{"compound": "Zn8Se7S", "space_group": "No. 216", "system": "carriers: both", "method": "HSE06", "effective mass m* of electrons along the axis of smallest mass from the HSE06 hybrid functional [m_0]": 0.15, "effective mass m* of electrons along the axis of largest mass from the HSE06 hybrid functional [m_0]": 0.15, "assured conduction-band density of states effective mass at the HSE06 level [m_0]": 0.15, "electron Fermi-surface complexity factor calculated with the HSE06 hybrid functional": 1, "assured HSE06 conduction-band complexity factor": 1, "min[E_CB2(k) − E_CB1(k)] for k near the CBM (HSE06) [eV]": 1.15}